Task: estimate the r²SCAN result for a substitutional sulfur impurity at the phosphorus site (next to 3 Hf and 3 Zr) in HfZr3Sb2P2 (No. 156) (substituted fraction x = 1/8).
Answer: substitutional energy -0.12 eV

Task: estimate the HSE result for Cu2HgGeS3Te (No. 8).
Answer: effective mass of electrons 0.12 m0

Task: estimate the r²SCAN result for a (110)-oriented Cs2MnCl6 surface (No. 225) (film thickness 14.3 Å).
Answer: surface energy γ 0.13 J/m^2

Task: estimate the LDA result for MgNi2Si2 (No. 139).
Answer: D(E) averaged from about 0.2 eV below to about 0.2 eV above E_F 0.499 states/eV per atom